Computed values

We ran r2SCAN meta-GGA on the Mössbauer signal from 197Au nuclei in Sr₃Pt₇Au₂ (space group R3̄m) and found that its quadrupole splitting (Au) is -2.90 mm/s, its field gradient Vzz (Au) is -27.4 ×10²¹ V/m² and its field gradient's asymmetry (Au) is 0.00.
We ran r2SCAN meta-GGA on the 193Ir Mössbauer spectrum of Ti3Mn2Ir (space group P4/mmm) and found that its quadrupole splitting (Ir) is -1.63 mm/s, its field gradient Vzz (Ir) is -10.6 ×10²¹ V/m² and its field gradient's asymmetry (Ir) is 0.00.
We ran r2SCAN meta-GGA on the Mössbauer signal from 197Au nuclei in CuAu (space group Pmma) and found that its quadrupole splitting (Au) is -0.72 mm/s, its field gradient Vzz (Au) is -6.79 ×10²¹ V/m² and its field gradient's asymmetry (Au) is 0.09.
We ran r2SCAN meta-GGA on the 193Ir Mössbauer spectrum of HfRh2Ir (space group P4/mmm) and found that its quadrupole splitting (Ir) is -1.19 mm/s, its field gradient Vzz (Ir) is -7.70 ×10²¹ V/m² and its field gradient's asymmetry (Ir) is 0.00.